Simulation summary

crystal	symmetry	functional	result
ordered Hf1.5Zr0.5Sn	P-4m2	SCAN	average DOS within approximately ±0.2 eV of the Fermi level 0.665 states/eV per atom
CaAuB	P-6m2	N12	average DOS within approximately ±0.2 eV of the Fermi level 0.604 states/eV per atom; free-carrier plasma energy averaged over all directions 6.514 eV; in-plane Drude plasma frequency 7.385 eV; ħω_p,c 4.272 eV; bulk resistivity × MFP, directional mean 8.901 10⁻¹⁶ Ω m²; in-plane ρ_0 × λ (⊥ c) 7.596 10⁻¹⁶ Ω m²
TiPtS2Se2	P-3m1	r2SCAN+SOC	average DOS within approximately ±0.2 eV of the Fermi level 0.280 states/eV per atom
ordered Sr0.5Ca0.5Ag	Amm2	vdW-DF-cx	average DOS within approximately ±0.2 eV of the Fermi level 0.596 states/eV per atom; ⟨v_F⟩ 5.324 10⁵ m/s